- silicon (space group P41212, tetragonal): r²SCAN net spin moment 0.00 μ_B/atom